{"compound": "Ni3CuAl4", "space_group": "R-3m", "method": "MS2", "density of states within about 0.4 eV of the Fermi energy [states/eV per atom]": 0.326}
{"compound": "B2 YRh", "space_group": "Pm-3m", "method": "r2SCAN meta-GGA", "density of states within about 0.4 eV of the Fermi energy [states/eV per atom]": 0.417}
{"compound": "Si4GeC3", "space_group": "P-43m", "method": "PBE+D3(BJ)", "remark": "doubtful", "density of states within about 0.4 eV of the Fermi energy [states/eV per atom]": 0.108}
{"compound": "Ba2MnFeO6", "space_group": "P4/mmm", "system": "point defect F_O (next to 2 Mn), 4.17% F substitution", "method": "r2SCAN meta-GGA", "density of states within about 0.4 eV of the Fermi energy [states/eV per atom]": 0.133, "spin polarisation in the vicinity of the Fermi level [%]": 70.51, "total spin magnetic moment of the cell [μB]": 28.99, "maximum local spin moment [μB]": 3.254}
{"compound": "Ba2NbZrO6", "space_group": "P4/mmm", "system": "point defect In_Ba, sublattice concentration 1/8", "method": "DFT (PBE)", "remark": "doubtful", "density of states within about 0.4 eV of the Fermi energy [states/eV per atom]": 0.175}
{"compound": "Al2Cu", "space_group": "P-3m1", "system": "B substituting for Al, 1 in 18", "method": "DFT (PBE)", "density of states within about 0.4 eV of the Fermi energy [states/eV per atom]": 0.282}
{"compound": "WMoN2", "space_group": "P63/mmc", "method": "DFT (PBEsol)", "density of states within about 0.4 eV of the Fermi energy [states/eV per atom]": 0.372}
{"compound": "TiNbCN", "space_group": "P3m1", "method": "DFT (PBEsol)", "density of states within about 0.4 eV of the Fermi energy [states/eV per atom]": 0.648}